Simulation summary

We ran HSE06 on r2SCAN geometries on an O atom (bonded to 3 Ga; 3.01 Å from the defect) at interstitial H (charge +1; as a hydroxyl; nearest metals Ga at 2.3 Å, Ga at 2.6 Å, Ga at 2.7 Å, Ga at 2.8 Å and Ga at 2.9 Å) in amorphous Ga2O3 (remark: such values missed their lab check; a learned potential made the glass; includes a lasting rearrangement of the glass) and found that its ¹⁷O NMR quadrupolar coupling parameter C_Q is 6.35 MHz.
When gaseous RuF2(CO) (name: carbonyldifluororuthenium) is calculated with ωB97M-V//ωB97X-D3(BJ) (remark: the singlet is spin-contaminated, so the true gap may differ much), the S–T gap E_singlet − E_triplet (without ZPVE) is 0.19 eV.
When an O atom (neighbours Zn at 2.02 Å (which has 3 O), Zn at 2.08 Å (3 O), In at 2.16 Å (5 O), In at 2.16 Å (5 O); 2.65 Å from the defect) at an O vacancy holding two H (charge +1; as two H on metals; the missing O was bonded to 1 In and 3 Zn; nearest metals Zn at 1.8 Å, In at 2.0 Å, Zn at 2.1 Å, Zn at 3.0 Å and Zn at 3.1 Å) in a-InGaZnO4 (low density, 4.75 g/cc) is calculated with HSE06 on r2SCAN geometries (remark: a learned potential made the glass; the structure isn't a minimum in HSE06; this form is never the stable one in HSE06), the ¹⁷O Fermi contact term is -2.4 MHz, the ¹⁷O HFC tensor principal value of least magnitude is 3.3 MHz, the principal value of A(¹⁷O) with the second-largest magnitude is 3.4 MHz and the principal ¹⁷O hyperfine coupling constant of largest magnitude is -14.0 MHz.
When Ni(CH3N(CH3)CH2CHN(CH3)CH3) adsorbed on Si-terminated NiSi2(111) is calculated with rev-vdW-DF2 (remark: this method missed its lab check), the formation energy (reference phases: Ni(s), CH4(g), NH3(g), H2(g)) is 4.20 eV.
When Sb_Zn in ZnO (at the chemical-potential limit giving the lowest formation energy, Δμ(Sb) = 0 eV, Δμ(Zn) = -0.92 eV (elemental references)) is calculated with r2SCAN with HSE06 band edges (remark: an unsure finite-size correction; not checked against measurements), the defect formation energy at the valence band maximum (q = +3) is -2.98 eV.
When the surface reaction Mo(NH2)I(ads) → Mo(NH)I(ads) + H(ads) on the Mo/N-terminated (001) plane of β-Mo2N is calculated with harmonic transition-state theory on RPBE//rev-vdW-DF2 (remark: the program warned about an electronic state), the lg(k_fwd/s⁻¹) at 200 °C is 1.3, the lg(k_fwd/s⁻¹) at 300 °C is 3.4, the lg(k_fwd/s⁻¹) at 400 °C is 4.9 and the log10(k_rev/s⁻¹) at 300 °C, per site at unit coverages is 1.8.
We ran HSE06 on r2SCAN geometries on an H atom (neighbours In at 1.79 Å (which has 5 O), In at 2.13 Å (3 O), In at 2.30 Å (6 O); nearest O at 2.56 and 2.64 Å) at an O vacancy holding one H (charge -1; as H on metal; the missing O was bonded to 3 In; nearest metals In at 1.7 Å, In at 2.1 Å, In at 2.3 Å, Ga at 3.0 Å and Zn at 3.1 Å) in amorphous In-Ga-Zn-O (In:Ga:Zn = 4:2:3) (remark: such values missed their lab check, which had only other elements; a learned potential made the glass; it may ionize in a larger cell; metals trap two of the electrons, and in HSE06 such forms are almost never as stable as charge +1) and found that its ²H C_Q is 0.057 MHz and its quadrupole asymmetry parameter η is 0.36.
When the reaction CH3NH* → CH2NH* + H* on Al/Ni-terminated NiAl(110) is calculated with optB88-vdW//rev-vdW-DF2 (remark: not checked against measurements), the reaction energy with each species adsorbed separately is 0.45 eV.
When gaseous Co(OH)2 (name: dihydroxocobalt) is calculated with ωB97X-D3(BJ), the distance from central Co to ligand O is 1.756 angstrom and the angle between two Co–O bonds is 180 deg.
We ran r2SCAN+rVV10 on the band of the symmetric N-H stretch of weakly hydrogen-bonded NH2 bonded to Si (4 modes per cell) at the reacting site after the step N-H* + MoF6 → N-MoF5* + HF on β-Si3N4(0001) surface terminated with 6.0 NH2 and 6.0 NH per nm² (cell area 1.5 nm²) (remark: such values missed their lab check in r2SCAN+rVV10; the product may have lower forms) and found that its intensity-weighted centroid of the harmonic frequencies is 3521 cm-1 and its ω_harm (D in place of H) is 2547 cm-1.
We ran r2SCAN + Boltzmann transport with a constant mean free path on PtAg3 (Pm-3m) (r2SCAN structure) (remark: this method missed its lab check; the bands' parts of the mean Hall coefficient nearly cancel, so unequal scattering could change even its sign) and found that its n_H(295 K) from the magnitude of the mean Hall coefficient is 9.99 ×10²² cm⁻³ and its carrier Hall mobility normalised to a mean free path of 1 nm at 295 K is 0.595 cm²/Vs.
When the reaction [InCl(OH)(H2O)4]⁺ (octahedral, singlet) → [InCl(OH)(H2O)3]⁺ (trigonal bipyramidal, singlet) in water (balanced with H2O(l)) is calculated with ωB97M-V/SMD//B3LYP-D4 with no outer waters (remark: not checked against measurements), the standard Gibbs free energy change at 25 °C is 10.3 kJ/mol.